First-principles data

| Formula | System | Theory | Remark | Result |
|---|---|---|---|---|
| bare c-TaN(100) (distorted) | reaction MoO2Cl2 → MoOCl2* + O* at a full inhibitor layer of aniline (bound by aniline → C6H6N* + ½ H2; 3.9 per nm²), 1.54 nm² surface unit cell | r²SCAN+rVV10 | not checked against measurements; from a constrained structure, not a true saddle; its electronic state is in doubt; other bonds change too; the ideal slab's distortion is peculiar to this cell | transition-state energy (relative to the separated reactants) -1.14 eV; shift of the transition-state energy by the inhibitor (inhibited less uninhibited surface, each at its best site) 4.30 eV |
| clean (100)-oriented TiN surface | reaction MoCl5 → MoCl4* + Cl* at a full inhibitor layer of ethanethiol (bound by EtSH → C2H5S* + ½ H2; 5.0 per nm²), less one molecule per cell,, 1.78 nm² surface unit cell | optB88-vdW//r²SCAN+rVV10 | not checked against measurements; from a constrained structure, not a true saddle | transition-state energy (relative to the separated reactants) -2.63 eV; activation barrier (from the adsorbed state) 0.69 eV; shift of the transition-state energy by the inhibitor (inhibited less uninhibited surface, each at its best site) 2.44 eV |
| amorphous HfO2 film surface with an areal OH density of 6.7/nm² | reaction [C6H4FN]H* + Hf(NMe2)4 → [C6H4FN]Hf(NMe2)3* + HNMe2 (Hf(NMe2)4 = tetrakis(dimethylamido)hafnium) at a full inhibitor layer of FC6H4NH2 (bound by FC6H4NH2 + OH* → C6H5NF* + H2O; 3.3 per nm²), less one molecule per cell,, 1.19 nm² surface unit cell | r²SCAN+rVV10 | not checked against measurements; one patch of a glass that a learned potential made | transition-state energy (relative to the separated reactants) -0.26 eV; activation barrier (from the adsorbed state) 0.93 eV |
| bare tungsten(110) | reaction ZrCp(NMe2)3 → Zr(C5H5)(NMe2)2* + NMe2* (ZrCp(NMe2)3 = (cyclopentadienyl)tris(dimethylamido)zirconium) at a full inhibitor layer of butanethiol (bound by BuSH → C4H9S* + ½ H2; 6.1 per nm²), 1.48 nm² surface unit cell | rev-vdW-DF2//r²SCAN+rVV10 | not checked against measurements; a surface atom is drawn up, over an unknown barrier; from a constrained structure, not a true saddle | transition-state energy (relative to the separated reactants) 9.66 eV; activation barrier (from the adsorbed state) 10.10 eV; shift of the transition-state energy by the inhibitor (inhibited less uninhibited surface, each at its best site) 12.33 eV |
| bare Mo(110) | reaction Ta(NtBu)(NMe2)3 → C10H26N4Ta* + H* (by C-H scission; Ta(NtBu)(NMe2)3 = (tert-butylimido)tris(dimethylamido)tantalum) at a full inhibitor layer of (dimethylamino)trimethylsilane (bound by SiMe3(NMe2) → SiC5H14N* + ½ H2; 2.0 per nm²), 1.54 nm² cell | rev-vdW-DF2//r²SCAN+rVV10 | not checked against measurements | transition-state energy (relative to the separated reactants) 0.82 eV; activation barrier (from the adsorbed state) 1.33 eV; shift of the transition-state energy by the inhibitor (inhibited less uninhibited surface, each at its best site) 3.79 eV |
| a-Si3N4 slab terminated by NH2 (4.3 nm⁻²) and NH (4.3 nm⁻²) | reaction N-H* + HfCl4 → N-HfCl3* + HCl at a full inhibitor layer of pinacolborane (bound by HBpin + H* → BC6H12O2* + H2; 1.7 per nm²), 1.16 nm² surface unit cell | HSE06-D3(BJ)//r²SCAN+rVV10 | not checked against measurements; an unconfirmed saddle; its edge-sharing tetrahedra may be unusually reactive; one patch of a glass that a learned potential made; the slab has a lower form | transition-state energy (relative to the separated reactants) -0.61 eV; activation barrier (from the adsorbed state) 1.26 eV; shift of the transition-state energy by the inhibitor (inhibited less uninhibited surface, each at its best site) 0.88 eV |
| amorphous SiO2 film surface with an areal OH density of 4.1/nm² | reaction Mo(CO)6 → Mo(CO)5* + CO at a full inhibitor layer of (dimethylamino)dimethyl(octyl)silane (bound by SiMe2(nOct)(NMe2) + H* → SiC10H23* + C2H7N; 2.8 per nm²), 1.45 nm² surface unit cell | rev-vdW-DF2//r²SCAN+rVV10 | not checked against measurements; a higher saddle may lie on the way; an unconfirmed saddle; one patch of a glass that a learned potential made; the slab has a lower form | transition-state energy (relative to the separated reactants) 2.57 eV; activation barrier (from the adsorbed state) 3.23 eV; shift of the transition-state energy by the inhibitor (inhibited less uninhibited surface, each at its best site) 2.05 eV |
| amorphous Al2O3 with 7.2 F per nm² | reaction F* + Hf(NEtMe)4 → NEtMe* + HfF(NEtMe)3 (Hf(NEtMe)4 = tetrakis(ethylmethylamido)hafnium), 2.22 nm² cell | HSE06-D3(BJ)//r²SCAN+rVV10 | r2SCAN+rVV10 missed its lab check on barriers; a lower path may exist; one patch of a glass that a learned potential made; the saddle may be that of another motion; the slab has a lower form | transition-state energy (relative to the separated reactants) -0.42 eV |
| wurtzite CoO(0001) with 5.7 bridging OH per nm² (a model of cobalt's native oxide) | reaction Mo(C6H6)2 → Mo(C6H6)* + C6H6, 1.40 nm² cell | r²SCAN+rVV10 | this method missed its lab check on barriers; a lower path may exist; a structure isn't fully relaxed | transition-state energy (relative to the separated reactants) 0.16 eV |
| bare cobalt(0001) | reaction CoCp(CO)2 → Co(CO)2* + C5H5* (CoCp(CO)2 = dicarbonyl(cyclopentadienyl)cobalt) at a full inhibitor layer of acetylacetone (enol) (bound by Hacac → C5H7O2* + ½ H2; 2.7 per nm²), 1.47 nm² surface unit cell | r²SCAN+rVV10 | not checked against measurements; a higher saddle may lie on the way; an unconfirmed saddle; the inhibitors move aside, over an unknown barrier | transition-state energy (relative to the separated reactants) 2.05 eV; activation barrier (from the adsorbed state) 2.62 eV; shift of the transition-state energy by the inhibitor (inhibited less uninhibited surface, each at its best site) 4.75 eV |
| bare copper(111) | reaction Ru(tmm)(CO)3 → Ru(tmm)(CO)2* + CO* (Ru(tmm)(CO)3 = tricarbonyl(trimethylenemethane)ruthenium) at a full inhibitor layer of p-toluidine (bound by toluidine → C7H8N* + ½ H2; 4.0 per nm²), 1.48 nm² surface unit cell | rev-vdW-DF2//r²SCAN+rVV10 | not checked against measurements; a surface atom is drawn up, over an unknown barrier; an unconfirmed saddle; the inhibitors move aside, over an unknown barrier | transition-state energy (relative to the separated reactants) 1.70 eV; activation barrier (from the adsorbed state) 2.06 eV; shift of the transition-state energy by the inhibitor (inhibited less uninhibited surface, each at its best site) 1.75 eV |
| (2×2)-O/Ru(0001) with 1/4 ML of O at hcp sites | reaction MoO2Cl2 → MoO2Cl* + Cl* at a full inhibitor layer of aniline (bound by aniline → C6H6N* + ½ H2; 4.0 per nm²), 1.76 nm² surface unit cell | r²SCAN+rVV10 | not checked against measurements; from a constrained structure, not a true saddle; the inhibitors move aside, over an unknown barrier; the top may be a constrained point on the way into the layer | transition-state energy (relative to the separated reactants) 0.35 eV; activation barrier (from the adsorbed state) 1.07 eV |
| amorphous InGaZnO4 film surface with an areal OH density of 6.9/nm² | reaction O-H* + Hf(OtBu)4 → O-Hf(OtBu)3* + tBuOH (Hf(OtBu)4 = tetrakis(tert-butoxo)hafnium), 2.33 nm² surface unit cell | rev-vdW-DF2//r²SCAN+rVV10 | r2SCAN+rVV10 missed its lab check on barriers; one patch of a glass that a learned potential made; the slab has a lower form | transition-state energy (relative to the separated reactants) -2.08 eV |
| a-TiO2 with 4.1 OH nm⁻², bearing O-Ru(C5H5)* from O-H* + RuCp2 → O-Ru(C5H5)* + CpH | reaction Ru(C5H5)* + H2 → RuH* + CpH, 1.46 nm² surface unit cell | HSE06-D3(BJ)//r²SCAN+rVV10 | not checked against measurements; a higher saddle may lie on the way; one patch of a glass that a learned potential made; the reference surface relaxed to a lower form | transition-state energy (relative to the separated reactants) 1.03 eV |
| model native oxide of W: a-WO3, 4.1 OH nm⁻² | reaction O-H* + Ru(EtCp)2 → O-Ru(EtCp)* + EtCpH (Ru(EtCp)2 = bis(ethylcyclopentadienyl)ruthenium) at a full inhibitor layer of 3-hexyne (bound by hexyne + H* → C6H11*; 2.7 per nm²), less one molecule per cell,, 1.46 nm² surface unit cell | r²SCAN+rVV10 | not checked against measurements; from a constrained structure, not a true saddle; one patch of a glass that a learned potential made | transition-state energy (relative to the separated reactants) 1.02 eV; activation barrier (from the adsorbed state) 1.96 eV; shift of the transition-state energy by the inhibitor (inhibited less uninhibited surface, each at its best site) 1.14 eV |
| hydroxylated monoclinic ZrO2(-111) with 4.5 bridging OH nm⁻² | reaction O-H* + Mo(cht)(CO)3 → O-Mo(CO)3(cht·H)* (Mo(cht)(CO)3 = tricarbonyl(cycloheptatriene)molybdenum), 1.33 nm² surface unit cell | optB88-vdW//r²SCAN+rVV10 | r2SCAN+rVV10 missed its lab check on barriers | transition-state energy (relative to the separated reactants) -0.49 eV; largest barrier from a minimum on the path itself 0.70 eV |
| NH2/H-terminated Si(100)-(2×1) (one of each per dimer, all NH2 on the same side of the dimer row) | reaction MoCl5 → MoCl5* (in which the surface's Si-Si bond parts), 1.18 nm² surface unit cell | r²SCAN+rVV10 | this method missed its lab check on barriers | transition-state energy (relative to the separated reactants) -0.58 eV |
| amorphous MoO3 with 4.1 OH/nm² (model of the native oxide on Mo) | reaction O-H* + Ru(tmm)(CO)3 → O-Ru(CO)3(tmm·H)* (Ru(tmm)(CO)3 = tricarbonyl(trimethylenemethane)ruthenium) at a full inhibitor layer of ethanol (bound by EtOH + OH* → C2H5O* + H2O; 3.4 per nm²), 1.46 nm² surface unit cell | r²SCAN+rVV10 | not checked against measurements; from a constrained structure, not a true saddle; one patch of a glass that a learned potential made | transition-state energy (relative to the separated reactants) 0.06 eV; activation barrier (from the adsorbed state) 0.77 eV; shift of the transition-state energy by the inhibitor (inhibited less uninhibited surface, each at its best site) 0.01 eV |
| bare Rh(111) | reaction HfCl4 → HfCl3* + Cl* at a full inhibitor layer of (dimethylamino)trimethylsilane (bound by SiMe3(NMe2) → SiC5H14N* + ½ H2; 2.0 per nm²), less one molecule per cell,, 0.99 nm² cell | optB88-vdW//r²SCAN+rVV10 | not checked against measurements; its electronic state is in doubt; r2SCAN+rVV10's magnetism here may be an artefact | transition-state energy (relative to the separated reactants) -1.81 eV; activation barrier (from the adsorbed state) 0.22 eV; shift of the transition-state energy by the inhibitor (inhibited less uninhibited surface, each at its best site) 0.10 eV; reaction energy (from the separated reactants to the adsorbed products) -2.42 eV |
| hydroxylated hexagonal La2O3(0001), with 10.0 OH per nm² | reaction HfCl4 → HfCl3* + Cl* at a full inhibitor layer of aniline (bound by aniline + OH* → C6H6N* + H2O; 3.3 per nm²), 1.20 nm² cell | HSE06-D3(BJ)//r²SCAN+rVV10 | not checked against measurements; from a constrained structure, not a true saddle; other bonds change too; the slab has a lower form; the surface has many forms, and lower ones may exist; the top may be a constrained point on the way into the layer | transition-state energy (relative to the separated reactants) -0.16 eV; shift of the transition-state energy by the inhibitor (inhibited less uninhibited surface, each at its best site) 3.40 eV |